Compound; System; Functional; Remark; Result
amorphous (CaO)0.431(Al2O3)0.198(SiO2)0.371; -; r2SCAN+rVV10; a learned potential made the glass; "mean Born charge of Al 2.59 e; mean Born charge of Ca 2.35 e; mean Born charge of O -1.79 e; mean Born charge of Si 3.00 e"
amorphous (ZrO2)0.421(HfO2)0.409(Al2O3)0.17; -; r2SCAN+rVV10; a learned potential made the glass; "high-frequency relative permittivity (ε_∞) 4.15; ε_static 20.0"
amorphous Si0.56Ca0.44O0.932N0.419; -; r2SCAN+rVV10; a learned potential made the glass; "high-frequency relative permittivity (ε_∞) 3.15; ε_static 10.0"
amorphous Sr20Ti20O60 (at.%); substitutional S on the O site (SO); HSE06; "this method failed its lab check; a learned potential made the glass"; "σ[ε(+2/+1)] over sites, level referenced to the VBM 0.32 eV; σ[ε(+1/0)] over sites, level referenced to the VBM 0.28 eV; σ[ε(0/-1)] over sites, level referenced to the VBM 0.14 eV; σ[ε(+2/0)] over sites, level referenced to the VBM 0.29 eV"
amorphous Ge49As11Te40; -; r2SCAN with HSE06's shift; a learned potential made the glass; refractive index (1550 nm) 4.798
amorphous HfO2; Te on Hf's site; HSE06; "this method failed its lab check; a learned potential made the glass"; "σ[ε(+2/+1)] over sites, level referenced to the VBM 0.32 eV; σ[ε(+1/0)] over sites, level referenced to the VBM 0.16 eV; σ[ε(0/-1)] over sites, level referenced to the VBM 0.50 eV; σ[ε(+2/0)] over sites, level referenced to the VBM 0.23 eV"
amorphous Hf0.58La0.28Si0.08Ba0.06O1.447N0.236; -; r2SCAN+rVV10; a learned potential made the glass; density 7.73 g/cc
melt-quenched amorphous Al0.56Si0.44O1.72; -; r2SCAN; a learned potential made the glass; calculated band gap (tail states included) 4.585 eV
amorphous La40O60 (at.%); substitutional Sn on the La site (SnLa); HSE06; "this method missed its lab check; a learned potential made the glass"; "std. dev. over sites, vertical level vs. VBM, 0 → +1 0.35 eV; std. dev. over sites, vertical level vs. VBM, 0 → -1 0.23 eV; std. dev. over sites, vertical level vs. VBM, -1 → 0 0.36 eV"
amorphous (La2O3)0.418(HfO2)0.44(PbO)0.071(TeO2)0.071; -; r2SCAN+rVV10; a learned potential made the glass; density 7.15 g/cc
amorphous Hf65Ta25Zr10 oxide; -; r2SCAN+rVV10; a learned potential made the glass; "high-frequency relative permittivity (ε_∞) 4.49; ε_static 20.9"
amorphous Al25Si12.5O62.5 (at.%); substitutional Cr on the Al site (CrAl); HSE06; "this method missed its lab check; a learned potential made the glass; HSE06 spreads holes too much in silica; only 2 of 6 sites gave a value"; std. dev. over sites, vertical level vs. VBM, +1 → +2 0.07 eV
amorphous Sn65In25Ga10 oxide; -; r2SCAN+rVV10; a learned potential made the glass; density 6.60 g/cc
amorphous Si46B33H21 (2.183 g/cm3); -; r2SCAN+rVV10; a learned potential made the glass; "Cahill-Pohl lower limit to the thermal conductivity at 300 K 1.4 W/m·K; high-temperature minimum thermal conductivity (Cahill model) 1.8 W/m·K; longitudinal sound velocity 8.07 km s⁻¹; transverse speed of sound 4.65 km s⁻¹"
amorphous Si (2.378 g/cm3); -; r2SCAN+rVV10; a learned potential made the glass; "Cahill-Pohl lower limit to the thermal conductivity at 300 K 1.1 W/m·K; high-temperature minimum thermal conductivity (Cahill model) 1.3 W/m·K; longitudinal sound velocity 8.12 km s⁻¹; transverse speed of sound 4.63 km s⁻¹"
amorphous (ZnO)0.646(Al2O3)0.222(Ga2O3)0.044(MgO)0.089; -; r2SCAN+rVV10; a learned potential made the glass; "high-frequency relative permittivity (ε_∞) 3.35; ε_static 10.8"
amorphous (ZrO2)0.404(HfO2)0.295(TiO2)0.208(La2O3)0.093; -; r2SCAN+rVV10; a learned potential made the glass; "harmonic specific heat at 500 K 0.449 J/(g K); harmonic specific heat at 600 K 0.464 J/(g K)"
amorphous B42C41Si10H7 (2.721 g/cm3); -; r2SCAN+rVV10; "a learned potential made the glass; the glass is under strong stress"; "harmonic specific heat at 500 K 1.37 J/(g K); harmonic specific heat at 600 K 1.52 J/(g K)"
amorphous (SiO2)0.691(Al2O3)0.235(CaO)0.074; -; r2SCAN+rVV10; "a learned potential made the glass; this method failed its lab check; its conductivities tend to be low"; κ_AF at 600 K 1.11 W/m·K
amorphous (Ga2O3)0.42(In2O3)0.261(WO3)0.319; -; r2SCAN+rVV10; "a learned potential made the glass; this method failed its lab check; its conductivities tend to be low"; "Allen-Feldman thermal conductivity at 300 K 0.689 W/m·K; thermal diffusivity α at 300 K 0.292 mm²/s"
amorphous Si33.33O66.67 (at.%); interstitial Na atom (Na_i), site average; r2SCAN; "the same calculation in HSE06 failed its lab check; a learned potential made the glass"; (+/0) defect level above the top of the valence band 5.85 eV
amorphous Te33.33O66.67 (at.%); interstitial Cl atom (Cl_i), site average; HSE06; "this method failed its lab check; a learned potential made the glass; only 3 of 6 sites gave a value"; Hubbard correlation energy U_eff of the center with charge 0 -1.05 eV
amorphous Si0.71Sr0.15Al0.14O0.712N0.712; -; r2SCAN+rVV10; a learned potential made the glass; "density 3.104 g/cc; E 135.060 GPa; ⟨CN_cation⟩ 4.498; mean bond length 1.951 Å; formation energy -2.076 eV atom⁻¹"
amorphous Si50Ge33Mg17 oxide; -; r2SCAN with HSE06's shift; a learned potential made the glass; "calculated optical gap E_opt from Tauc extrapolation 5.135 eV; refractive index (633 nm) 1.569"